* amorphous InGaZnO4, Zn atom (bonded to 5 O; 3.73 Å from the defect) at an O vacancy (charge +2; the missing O was bonded to 2 In, 1 Ga and 1 Zn; nearest metals Ga at 2.2 Å, Zn at 2.4 Å, In at 2.4 Å, In at 3.0 Å and Zn at 3.4 Å): DFT-r2SCAN (remark: such values missed their lab check; a learned potential made the glass) ⁶⁷Zn quadrupolar coupling constant C_Q 16.3 MHz, asymmetry parameter η of the electric field gradient tensor 0.15
* self-trapped holes (peroxide, charge state +2) in amorphous Ga-Zn-O (Ga:Zn = 1:5), on atoms within a few Å of an O site at the top of the valence band, originally bonded to Zn at 1.93 Å, Zn at 2.01 Å, Zn at 2.04 Å, Zn at 2.08 Å, Fermi level at the conduction band minimum, against the perfect film: DFT-HSE06 (remark: a learned potential made the glass; not checked against measurements, and a related check on crystals missed; one site in one model) formation energy in charge state +2 3.92 eV
* monoclinic hafnia, substitutional sodium impurity at the hafnium site (Na_Hf), total magnetic moment 1 μB for q = 0 and 0 μB for q = -1, metastable configuration at q = -1: HISS (remark: such values missed their lab check) classical (Franck-Condon) emission energy for radiative electron capture at charge 0 2.61 eV, vertical photoionization energy for electron emission from charge state -1 6.17 eV
* a-Si3N4 surface bearing 4.3 NH2 groups and 4.3 NH groups per nm², reaction N-[C3H7Cl2Si]* + Hf(NMe2)4 → N-Hf(NMe2)3* + [C3H7Cl2Si]NMe2 (Hf(NMe2)4 = tetrakis(dimethylamido)hafnium) at a full inhibitor layer of trichloro(propyl)silane (bound by Si(nPr)Cl3 + H* → SiC3H7Cl2* + HCl; 2.6 per nm²), less one molecule per cell,, in-plane cell area 1.16 nm²: ωB97M-V//r²SCAN+rVV10 (remark: not checked against measurements; its edge-sharing tetrahedra may be unusually reactive; one patch of a glass that a learned potential made; the separated products may be too high; the slab has a lower form) net reaction energy with reactants and products at infinite separation -0.09 eV
* wurtzite aluminum nitride, substitutional zirconium impurity at the aluminum site (Zr_Al), charge state +1, free-carrier scattering neglected, defect concentration 1 × 10²⁰ cm⁻³, directionally averaged: r²SCAN + T-matrix and Boltzmann transport (remark: this method missed its lab check on dopants that give free carriers; the defect's scattering is probably a little low) lattice thermal conductivity at 300 K with defect scattering from force-constant changes only 217 W m-1 K-1
* substitutional Mn on the W site in freestanding 2H-WSe2 monolayer: r²SCAN+rVV10 (remark: not checked against measurements) formation energy when neutral (from α-Mn and bcc W) 1.37 eV
* an adlayer of PF3 on Si-terminated Mo3Si(110), 1.35 nm² cell: harmonic free energies on rev-vdW-DF2 (remark: not checked against measurements; rough, and ignores reactions) equilibrium θ under PF3 (10 Pa, 200 °C) 2.2 per nm², equilibrium θ under PF3 (10 Pa, 300 °C) 0.0 per nm², equilibrium θ under PF3 (10 Pa, 400 °C) 0.0 per nm²
* NH2/Mo(110), clean surface, non-dissociative adsorption, θ = 0.89 nm⁻²: r²SCAN+rVV10 net Bader charge of the adsorbate -0.53 e, work function change upon adsorption -0.33 eV, absolute value of the Hirshfeld magnetic moment on the adsorbate 0.00 Bohr magnetons
* otherwise H-covered Si(110), band of the Si-H stretch of SiH bonded to three Si (2 modes per cell) at the reacting site after the step SiH2Cl2(g) → SiH2Cl* + Cl* (at two bonded surface atoms (bare Ge and bare Ge)), 1.3 nm² cell: DFT-PBEsol (remark: not checked against measurements; the product may have lower forms; rough, from few k-points) sum of the two in-plane components of the infrared intensity per cell 35 km/mol
* clean copper (111) surface, reaction Ru(EtCp)2 → C14H17Ru* + H* (by C-H scission; Ru(EtCp)2 = bis(ethylcyclopentadienyl)ruthenium) at a full inhibitor layer of pivalic acid (bound by tBuCOOH → C5H9O2* + ½ H2; 3.4 per nm²), less one molecule per cell,, in-plane cell area 1.48 nm²: r²SCAN+rVV10 (remark: the inhibitors move aside, over an unknown barrier) reacting C-H distance at the transition state 1.74 Å, reacting H-Cu distance at the transition state 2.18 Å, reacting C-Cu distance at the transition state 1.99 Å
* SiCl3OC(CH3)(CHC(CH3)(O)) adsorbed on Si-terminated PtSi(011) (axes b < a < c): r²SCAN+rVV10//rev-vdW-DF2 (remark: the same calculation in rev-vdW-DF2 missed its lab check on binding energies; a lower, chelated state may have been missed) harmonic Gibbs free energy of adsorption at 10 Pa and 200 °C -1.45 eV, harmonic Gibbs free energy of adsorption at 10 Pa and 300 °C -1.15 eV, harmonic Gibbs free energy of adsorption at 10 Pa and 400 °C -0.84 eV
* inward diffusion of H at the stepped Ru(10-15) surface, 1.0 H atoms/nm², from its most stable site on the surface to that up to 2.15 Å deep: RPBE on rescaled rev-vdW-DF2 geometries overall electronic energy barrier (w/o ZPVE) 1.23 eV